compound  functional  In Hirshfeld charge (first product) [e]  newly formed O–H bond distance in product 2 [Å]  second-product Mayer bond order for the newly created O–H bond  charge on the oxygen centre in the second product by Hirshfeld partitioning [e]
In(CH$_{2}$)(CH$_{3}$)$_{2}$ + H$_{2}$O abstraction channel of the gas-phase In(CH$_{3}$)$_{3}$ + OH reaction  ωB97X-D3(BJ)  0.58  0.96  1.00  -0.33